Computed values

η-Nb₃Fe₃N by DFT-r2SCAN → site moments (Nb) -0.10 μB
CsCdInBr₆ (No. 149) by DFT-HSE06 → calculated band gap 3.97 eV